Crystal & Symmetry & System & Functional & Remark & ΔE$_{sub}$ [eV] \\
\hline
delafossite AgInO$_2$ & - & vanadium incorporated on the In sublattice, 1/7 substitution & r2SCAN & doubtful & -1.75 \\
tetragonal AgInSe$_2$ & - & Re incorporated on the Ag sublattice, 1/10 substitution & vdW-DF2 & doubtful: it includes the strain energy of another functional's geometry & 3.05 \\
FeSi-type RuSi & - & Te incorporated on the Ru sublattice, 1/16 substitution & MACE-MPA-0 (machine-learned potential) & - & 4.58 \\
ordered ZnCl$_{1.5}$Br$_{0.5}$ & Pmm2, orthorhombic & Cd incorporated on the Zn sublattice (next to 2 Br and 2 Cl), 1/8 substitution & r2SCAN+D3(BJ)-ATM & - & 0.25 \\
TiTa2Fe3 & P4/mmm & Mn substituting for Fe (14-fold site), 1 in 12 & r2SCAN & doubtful & 0.02 \\
tetradymite-type Bi$_2$Te$_2$Se & - & Br incorporated on the Te sublattice, 1/14 substitution & r2SCAN+D3(BJ) & - & -0.22 \\
β-W-type Nb$_3$In & - & Pd incorporated on the In sublattice, 1/8 substitution & SevenNet-0 (machine-learned potential) & - & -0.65 \\
Fe$_{11}$Si$_5$ & Pm$\bar{3}$m, cubic & Mo incorporated on the Fe sublattice (next to 3 Fe and 5 Si), 1/22 substitution & r2SCAN & doubtful & 0.46 \\
Ni$_6$Zn$_2$C & Fm$\bar{3}$m, cubic & Ag incorporated on the Zn sublattice, 1/8 substitution & TPSS & doubtful: it includes the strain energy of another functional's geometry & 1.57 \\
Sc$_2$In$_2$AlN$_5$ & R$\bar{3}$m, rhombohedral & Hf incorporated on the Sc sublattice, 1/8 substitution & LDA & doubtful: it includes the strain energy of another functional's geometry & 0.71 \\
In3Ga3PSb5 & Cm & Cd substituting for In (next to 1 P and 3 Sb), 1 in 9 & PET-OMat-S (machine-learned potential) & - & 0.29 \\
HfSTe & P-3m1 & I substituting for Te, 1 in 8 & r2SCAN-L & doubtful: it includes the strain energy of another functional's geometry & -0.07 \\
NbMo$_7$ & R$\bar{3}$m, rhombohedral & Ta incorporated on the Nb sublattice, 1/4 substitution & PET-OMAD-S (machine-learned potential) & - & -0.10 \\
MgHg3Se2Te2 & Cmm2 & S substituting for Se, 1 in 8 & MACE-MPA-0 (machine-learned potential) & - & 0.01 \\
Ca$_2$Pt$_4$Zn$_3$Sn & P$\bar{4}$m2, tetragonal & Li incorporated on the Zn sublattice (5-fold site), 1/12 substitution & PBEsol & - & 0.45 \\
Ta$_4$Al$_5$ & I4/mmm, tetragonal & Sn incorporated on the Al sublattice (next to 8 Al and 4 Ta), 1/15 substitution & r2SCAN & - & 1.30 \\